Q: What does r²SCAN + Boltzmann transport give for Al-terminated CsCl-type NiAl(100) with an ordered adlayer of one H atom per primitive surface cell (1×1 lateral periodicity) (remark: this method missed its lab check on pure metals; the layer's order was imposed; the layer has no moiré or disorder to scatter from)?
A: The diffuse scattering fraction 1 - p (0 for specular scattering) is 0.008 and the surface-scattering contribution to the resistivity–thickness product per surface, thick-film limit is 0.09 μΩ cm nm.

Q: What does LAK + Boltzmann transport give for fcc Cu(111) with a thin melt-quenched Ru overlayer (surface cell of 89 Å², layer of 30 atoms/nm², ensemble average over 2 samples) (remark: the same calculation in r2SCAN missed its lab check; a learned potential made the layer; so thin a layer can crystallize, which makes the result depend on the cell)?
A: The diffuse scattering fraction 1 - p (0 for specular scattering) is 0.696 and the surface-scattering contribution to the resistivity–thickness product per surface, thick-film limit is 8.17 μΩ cm nm.

Task: estimate the PBEsol + Boltzmann transport result for hcp Ru(10-12) with a flat, clean surface (cut with its top layer 0.53 Å above the next, primitive surface cell) (remark: the same calculation in r2SCAN missed its lab check).
Answer: diffuse scattering fraction 1 - p (0 for specular scattering) 0.764, Δρ·d per surface, thick-film limit, averaged over current directions 7.63 μΩ cm nm, (ρ_film − ρ0)·t/2 for a thick film with two identical surfaces, j ∥ [1-210] 3.86 μΩ cm nm, (ρ_film − ρ0)·t/2 for a thick film with two identical surfaces, j ∥ [10-1-1] 11.39 μΩ cm nm, unrelaxed 1 − p, with p the Fuchs specularity parameter (0 for specular reflection) 0.711 and Δρ·d per surface, thick-film limit, p = 0 9.98 μΩ cm nm

Q: What does LAK + Boltzmann transport give for bcc Mo(100) with a flat, clean surface (primitive surface cell) (remark: the same calculation in r2SCAN missed its lab check; the bare face reconstructs in a wider cell)?
A: The diffuse scattering fraction 1 - p (0 for specular scattering) is 0.780, the surface-scattering contribution to the resistivity–thickness product per surface, thick-film limit is 10.48 μΩ cm nm, the unrelaxed 1 − p, with p the Fuchs specularity parameter (0 for specular reflection) is 0.702 and the Δρ·d per surface, thick-film limit, p = 0 is 13.44 μΩ cm nm.

Task: estimate the PBEsol + Boltzmann transport result for fcc Ir(100) with 4.2 Cl atoms per nm², deposited at random and annealed (mean of 2 samples, 118 Å² surface cell) (remark: the same calculation in r2SCAN missed its lab check).
Answer: diffuse scattering fraction 1 - p (0 for specular scattering) 0.708 and surface-scattering contribution to the resistivity–thickness product per surface, thick-film limit 5.20 μΩ cm nm

Q: What does PBEsol + Boltzmann transport give for body-centred cubic tungsten (110) substrate with a thin melt-quenched SiO2 coating (surface cell of 114 Å², layer of 40 atoms/nm², ensemble average over 2 samples) (remark: the same calculation in r2SCAN missed its lab check; a learned potential made the layer)?
A: The diffuse scattering fraction 1 - p (0 for specular scattering) is 0.676, the Δρ·d per surface, thick-film limit, averaged over current directions is 9.08 μΩ cm nm, the (ρ_film − ρ0)·t/2 for a thick film with two identical surfaces, j ∥ [001] is 11.11 μΩ cm nm and the (ρ_film − ρ0)·t/2 for a thick film with two identical surfaces, j ∥ [1-10] is 7.05 μΩ cm nm.

Q: What does LAK + Boltzmann transport give for D022 Al3Nb(112) with a flat, clean surface (1×1 lateral periodicity) (remark: the same calculation in r2SCAN missed its lab check on pure metals)?
A: The diffuse scattering fraction 1 - p (0 for specular scattering) is 0.674, the Δρ·d per surface, thick-film limit, averaged over current directions is 111.12 μΩ cm nm, the (ρ_film − ρ0)·t/2 for a thick film with two identical surfaces, j ∥ [11-1] is 152.77 μΩ cm nm, the (ρ_film − ρ0)·t/2 for a thick film with two identical surfaces, j ∥ [1-10] is 69.39 μΩ cm nm, the unrelaxed 1 − p, with p the Fuchs specularity parameter (0 for specular reflection) is 0.658 and the Δρ·d per surface, thick-film limit, p = 0 is 164.88 μΩ cm nm.

Q: What does PBEsol + Boltzmann transport give for bcc W(110) with one adsorbed Ru atom per cell (114 Å² surface cell) (remark: the same calculation in r2SCAN missed its lab check)?
A: The diffuse scattering fraction 1 - p (0 for specular scattering) is 0.303, the Δρ·d per surface, thick-film limit, averaged over current directions is 4.06 μΩ cm nm, the (ρ_film − ρ0)·t/2 for a thick film with two identical surfaces, j ∥ [001] is 4.66 μΩ cm nm, the (ρ_film − ρ0)·t/2 for a thick film with two identical surfaces, j ∥ [1-10] is 3.46 μΩ cm nm, the non-specular (diffuse) scattering cross section per defect is 27.6 Å² and the surface-defect resistivity increase times thickness, referred to the clean surface, per 1 nm⁻² of defects is 3.71 μΩ cm nm.

Task: estimate the r²SCAN + Boltzmann transport result for Al-terminated θ-CuAl2(101) with a flat, clean surface (as-cut spacing of 1.19 Å from the top layer to the (Al) layer below, primitive surface cell) (remark: this method missed its lab check on pure metals).
Answer: diffuse scattering fraction 1 - p (0 for specular scattering) 0.957, Δρ·d per surface, thick-film limit, averaged over current directions 14.38 μΩ cm nm, (ρ_film − ρ0)·t/2 for a thick film with two identical surfaces, j ∥ [010] 15.77 μΩ cm nm, (ρ_film − ρ0)·t/2 for a thick film with two identical surfaces, j ∥ [10-1] 12.99 μΩ cm nm, unrelaxed 1 − p, with p the Fuchs specularity parameter (0 for specular reflection) 1.000 and Δρ·d per surface, thick-film limit, p = 0 15.02 μΩ cm nm

Task: estimate the PBEsol + Boltzmann transport result for CsCl-type IrAl(110) with 7.9 F atoms per nm², deposited at random and annealed (mean of 2 samples, 101 Å² surface cell) (remark: the same calculation in r2SCAN missed its lab check on pure metals; a wider cell would probably scatter more).
Answer: diffuse scattering fraction 1 - p (0 for specular scattering) 0.531, Δρ·d per surface, thick-film limit, averaged over current directions 21.69 μΩ cm nm, (ρ_film − ρ0)·t/2 for a thick film with two identical surfaces, j ∥ [001] 18.50 μΩ cm nm and (ρ_film − ρ0)·t/2 for a thick film with two identical surfaces, j ∥ [1-10] 24.74 μΩ cm nm

Q: What does LAK + Boltzmann transport give for C-covered RuAl(110) (CsCl structure type), 8.0 C atoms nm⁻², random deposition followed by annealing (ensemble average over 2 supercells, each 101 Å² in surface area) (remark: the same calculation in r2SCAN missed its lab check on pure metals)?
A: The diffuse scattering fraction 1 - p (0 for specular scattering) is 0.626, the Δρ·d per surface, thick-film limit, averaged over current directions is 6.86 μΩ cm nm, the (ρ_film − ρ0)·t/2 for a thick film with two identical surfaces, j ∥ [001] is 3.06 μΩ cm nm and the (ρ_film − ρ0)·t/2 for a thick film with two identical surfaces, j ∥ [1-10] is 10.66 μΩ cm nm.

Q: What does PBEsol + Boltzmann transport give for Al-terminated C15 Al2Sc(100) with a flat, clean surface (primitive surface cell) (remark: the same calculation in r2SCAN missed its lab check on pure metals)?
A: The diffuse scattering fraction 1 - p (0 for specular scattering) is 0.362, the Δρ·d per surface, thick-film limit, averaged over current directions is 8.69 μΩ cm nm, the (ρ − ρ_bulk)·t per surface of a thick film (current along the lower-ρ of two perpendicular surface axes) is 7.62 μΩ cm nm, the resistivity increase times film thickness per surface in the thick-film limit, for current along the more resistive of two perpendicular surface axes is 9.76 μΩ cm nm, the unrelaxed 1 − p, with p the Fuchs specularity parameter (0 for specular reflection) is 0.363 and the Δρ·d per surface, thick-film limit, p = 0 is 24.02 μΩ cm nm.

Task: estimate the r²SCAN + Boltzmann transport result for P-3m1 Pt2Al3(01-12) with one adsorbed F atom per cell (simulation cell covering 151 Å² of surface) (remark: this method missed its lab check on pure metals).
Answer: diffuse scattering fraction 1 - p (0 for specular scattering) 0.546, Δρ·d per surface, thick-film limit, averaged over current directions 15.76 μΩ cm nm, (ρ_film − ρ0)·t/2 for a thick film with two identical surfaces, j ∥ [2-1-10] 4.16 μΩ cm nm, (ρ_film − ρ0)·t/2 for a thick film with two identical surfaces, j ∥ [01-1-1] 27.54 μΩ cm nm, non-specular (diffuse) scattering cross section per defect 4.2 Å² and surface-defect resistivity increase times thickness, referred to the clean surface, per 1 nm⁻² of defects 1.20 μΩ cm nm

Q: What does PBEsol + Boltzmann transport give for L12 Al3Zr(111) with 7.8 O atoms per nm², deposited at random and annealed (mean of 2 samples, 116 Å² surface cell) (remark: the same calculation in r2SCAN missed its lab check on pure metals; a wider cell would probably scatter more)?
A: The diffuse scattering fraction 1 - p (0 for specular scattering) is 0.633 and the surface-scattering contribution to the resistivity–thickness product per surface, thick-film limit is 10.91 μΩ cm nm.

Q: What does PBEsol + Boltzmann transport give for O adatom on fcc Cu(110), one per surface cell (simulation cell covering 108 Å² of surface) (remark: the same calculation in r2SCAN missed its lab check)?
A: The diffuse scattering fraction 1 - p (0 for specular scattering) is 0.395, the Δρ·d per surface, thick-film limit, averaged over current directions is 5.18 μΩ cm nm, the (ρ_film − ρ0)·t/2 for a thick film with two identical surfaces, j ∥ [1-10] is 4.41 μΩ cm nm, the (ρ_film − ρ0)·t/2 for a thick film with two identical surfaces, j ∥ [001] is 5.95 μΩ cm nm, the non-specular (diffuse) scattering cross section per defect is 30.7 Å² and the surface-defect resistivity increase times thickness, referred to the clean surface, per 1 nm⁻² of defects is 4.03 μΩ cm nm.

Q: What does LAK + Boltzmann transport give for clean Si-terminated CaSi(110) surface (CrB-type structure) (as-cut spacing of 0.57 Å from the top layer to the (Si) layer below, primitive surface cell) (remark: the same calculation in r2SCAN missed its lab check on pure metals)?
A: The diffuse scattering fraction 1 - p (0 for specular scattering) is 0.466, the Δρ·d per surface, thick-film limit, averaged over current directions is 36.17 μΩ cm nm, the (ρ_film − ρ0)·t/2 for a thick film with two identical surfaces, j ∥ [001] is 4.54 μΩ cm nm, the (ρ_film − ρ0)·t/2 for a thick film with two identical surfaces, j ∥ [1-10] is 67.78 μΩ cm nm, the unrelaxed 1 − p, with p the Fuchs specularity parameter (0 for specular reflection) is 0.486 and the Δρ·d per surface, thick-film limit, p = 0 is 77.69 μΩ cm nm.

Q: What does PBEsol + Boltzmann transport give for atomically flat, clean C40 VSi2 (10-11) surface with Si termination (cut with its top layer 0.52 Å above the next (Si/V) layer, primitive surface cell) (remark: the same calculation in r2SCAN missed its lab check on pure metals)?
A: The diffuse scattering fraction 1 - p (0 for specular scattering) is 0.564, the Δρ·d per surface, thick-film limit, averaged over current directions is 18.86 μΩ cm nm, the (ρ_film − ρ0)·t/2 for a thick film with two identical surfaces, j ∥ [1-210] is 17.35 μΩ cm nm, the (ρ_film − ρ0)·t/2 for a thick film with two identical surfaces, j ∥ [10-1-2] is 20.38 μΩ cm nm, the unrelaxed 1 − p, with p the Fuchs specularity parameter (0 for specular reflection) is 0.551 and the Δρ·d per surface, thick-film limit, p = 0 is 33.45 μΩ cm nm.

Task: estimate the PBEsol + Boltzmann transport result for the Si-terminated (001) surface of MnP-type NiSi with one N adatom per supercell (cut leaving the top layer 0.59 Å over a (Ni) layer, lateral cell area 103 Å²) (remark: the same calculation in r2SCAN missed its lab check on pure metals; the bare face reconstructs in this cell).
Answer: diffuse scattering fraction 1 - p (0 for specular scattering) 0.702, Δρ·d per surface, thick-film limit, averaged over current directions 12.18 μΩ cm nm, (ρ_film − ρ0)·t/2 for a thick film with two identical surfaces, j ∥ [010] 17.47 μΩ cm nm, (ρ_film − ρ0)·t/2 for a thick film with two identical surfaces, j ∥ [100] 6.86 μΩ cm nm, non-specular (diffuse) scattering cross section per defect 28.9 Å² and surface-defect resistivity increase times thickness, referred to the clean surface, per 1 nm⁻² of defects 5.02 μΩ cm nm

Task: estimate the PBEsol + Boltzmann transport result for face-centred cubic rhodium (111) with a thin melt-quenched Si3N4 cap layer (surface cell of 100 Å², layer of 48 atoms/nm², ensemble average over 2 samples) (remark: the same calculation in r2SCAN missed its lab check; a learned potential made the layer).
Answer: diffuse scattering fraction 1 - p (0 for specular scattering) 0.864 and surface-scattering contribution to the resistivity–thickness product per surface, thick-film limit 4.51 μΩ cm nm

Task: estimate the r²SCAN + Boltzmann transport result for (111)-oriented fluorite-phase CoSi2, terminated by Si, with carbon deposited at random positions (8.2 at./nm²) and annealed (147 Å² surface cell, as-cut distance 0.77 Å from the topmost layer to the (Co) layer beneath, average of 2 structures) (remark: this method missed its lab check on pure metals).
Answer: diffuse scattering fraction 1 - p (0 for specular scattering) 0.798 and surface-scattering contribution to the resistivity–thickness product per surface, thick-film limit 15.07 μΩ cm nm

Q: What does r²SCAN + Boltzmann transport give for clean OsAl(110) surface (CsCl-type structure) (simulation cell covering 102 Å² of surface) (remark: this method missed its lab check on pure metals; the bare face reconstructs in this cell)?
A: The diffuse scattering fraction 1 - p (0 for specular scattering) is 0.579, the Δρ·d per surface, thick-film limit, averaged over current directions is 6.33 μΩ cm nm, the (ρ_film − ρ0)·t/2 for a thick film with two identical surfaces, j ∥ [001] is 1.62 μΩ cm nm, the (ρ_film − ρ0)·t/2 for a thick film with two identical surfaces, j ∥ [1-10] is 11.04 μΩ cm nm, the unrelaxed 1 − p, with p the Fuchs specularity parameter (0 for specular reflection) is 0.472 and the Δρ·d per surface, thick-film limit, p = 0 is 10.95 μΩ cm nm.

Task: estimate the r²SCAN + Boltzmann transport result for Pd/Si-terminated Fe2P-type Pd2Si(0001) with one adsorbed C atom per cell (cut with its top layer 1.75 Å above the next (Pd/Si) layer, termination variant 1, 145 Å² surface cell) (remark: this method missed its lab check on pure metals).
Answer: diffuse scattering fraction 1 - p (0 for specular scattering) 0.618, surface-scattering contribution to the resistivity–thickness product per surface, thick-film limit 30.83 μΩ cm nm, non-specular (diffuse) scattering cross section per defect 80.8 Å² and surface-defect resistivity increase times thickness, referred to the clean surface, per 1 nm⁻² of defects 40.32 μΩ cm nm

Task: estimate the LAK + Boltzmann transport result for Al adatom on Si-terminated NiSi2(111) (fluorite structure), one per surface cell (cut leaving the top layer 0.78 Å over a (Ni) layer, lateral cell area 151 Å²) (remark: the same calculation in r2SCAN missed its lab check on pure metals).
Answer: diffuse scattering fraction 1 - p (0 for specular scattering) 0.567, surface-scattering contribution to the resistivity–thickness product per surface, thick-film limit 17.77 μΩ cm nm, non-specular (diffuse) scattering cross section per defect 8.6 Å² and surface-defect resistivity increase times thickness, referred to the clean surface, per 1 nm⁻² of defects 2.69 μΩ cm nm

Q: What does r²SCAN + Boltzmann transport give for MnP-type PdSi(010) under a thin melt-quenched SiO2 layer (layer of 39 atoms per nm², mean of 2 samples, 137 Å² surface cell) (remark: this method missed its lab check on pure metals; a learned potential made the layer)?
A: The diffuse scattering fraction 1 - p (0 for specular scattering) is 0.925, the Δρ·d per surface, thick-film limit, averaged over current directions is 21.25 μΩ cm nm, the (ρ_film − ρ0)·t/2 for a thick film with two identical surfaces, j ∥ [100] is 16.21 μΩ cm nm and the (ρ_film − ρ0)·t/2 for a thick film with two identical surfaces, j ∥ [001] is 26.30 μΩ cm nm.